Calculated properties

PBE predicts that orthorhombic MgAgP (No. 62) ((001)-plane biaxial strain: -1.5%) has a distance from phosphorus to the furthest atom in its first coordination sphere of 2.950 angstrom and a strain perpendicular to the (001) plane of 1.490 %.
r2SCAN gives Ta2AsP (Imm2) (-3% biaxial strain in the (001) plane) a distance from phosphorus to the furthest atom in its first coordination sphere of 2.512 angstrom and a strain perpendicular to the (001) plane of 3.088 %.
PBE predicts that monoclinic ordered In0.5Ga0.5P (No. 8) (+1.5% axial strain in the [100] direction) has a distance from phosphorus to the furthest atom in its first coordination sphere of 2.576 angstrom and a mean strain normal to the load axis of -0.375 %.
PBEsol gives monoclinic ordered InP0.6Sb0.4 (No. 8) ((001)-plane biaxial strain: +2.4%) a distance from phosphorus to the furthest atom in its first coordination sphere of 2.621 angstrom and a strain perpendicular to the (001) plane of -2.234 %.
PBEsol gives MnP-type FeP ((010)-plane biaxial strain: +1%) a distance from phosphorus to the furthest atom in its first coordination sphere of 2.588 angstrom and a strain perpendicular to the (010) plane of -0.933 %.
PBEsol predicts that orthorhombic Ga2B3P5 (No. 44) (-1.2% axial strain in the [001] direction) has a distance from phosphorus to the furthest atom in its first coordination sphere of 2.043 angstrom and a mean strain normal to the load axis of 0.310 %.
PBEsol gives In2Al3P5 (Imm2) (+1% biaxial strain in the (100) plane) a distance from phosphorus to the furthest atom in its first coordination sphere of 2.557 angstrom and a strain perpendicular to the (100) plane of -0.654 %.
r²SCAN+D3(BJ) predicts that WMoP2I2 (Pmc21) (-1.5% biaxial strain in the (010) plane) has a distance from phosphorus to the furthest atom in its first coordination sphere of 2.677 angstrom and a strain perpendicular to the (010) plane of 0.681 %.
r2SCAN gives triclinic Zr7P4O8 (No. 2) (+0.5% axial strain in the [010] direction) a distance from phosphorus to the furthest atom in its first coordination sphere of 2.732 angstrom and a mean strain normal to the load axis of -0.158 %.
PBE gives MnCoP (Pnma) a distance from phosphorus to the furthest atom in its first coordination sphere of 2.518 angstrom.
PBE+D3(BJ) predicts that orthorhombic Cu2SnP2Cl2 (No. 42) (+1.2% axial strain in the [001] direction) has a distance from phosphorus to the furthest atom in its first coordination sphere of 2.244 angstrom and a mean strain normal to the load axis of -0.248 %.
PBE gives B6N5P (Cm) (+2.4% biaxial strain in the (001) plane) a distance from phosphorus to the furthest atom in its first coordination sphere of 1.875 angstrom and a strain perpendicular to the (001) plane of -0.945 %.
PBEsol gives orthorhombic ordered Ta0.5Nb0.5P (No. 25) (+0.5% axial strain in the [100] direction) a distance from phosphorus to the furthest atom in its first coordination sphere of 2.523 angstrom and a mean strain normal to the load axis of -0.132 %.
PBE predicts that monoclinic ordered GaP0.75As0.25 (No. 8) (+1.5% axial strain in the [010] direction) has a distance from phosphorus to the furthest atom in its first coordination sphere of 2.416 angstrom and a mean strain normal to the load axis of -0.321 %.
PBE predicts that orthorhombic MgCuPCl (No. 25) (-0.75% axial strain in the [100] direction) has a distance from phosphorus to the furthest atom in its first coordination sphere of 2.501 angstrom and a mean strain normal to the load axis of 0.094 %.